Calculated properties

Task: estimate the PBE result for neutral Ga_Sb (next to 6 Li and 5 Zn) in Li2Zn2GaSb (Pm, no. 6) (36-atom supercell, elemental reference states).
Answer: formation energy E_f 0.4 eV

Task: estimate the rSCAN result for neutral P_Ga (site 3 of 3) in AlGa3B2P6 (Pm, no. 6) (periodic cell with 24 atoms) (remark: doubtful).
Answer: total spin moment per cell 0.141 μ_B and largest atomic spin magnetic moment 0.038 μ_B

Task: estimate the revPBE result for a ZrTi7N4(010) slab (Amm2, no. 38) (7.0 Å thick).
Answer: work function φ 2.8 eV

Task: estimate the AM05 result for TiVGeSi3 (C2, no. 5) (remark: doubtful: it includes the strain energy of another functional's geometry).
Answer: heat of formation -0.6 eV/atom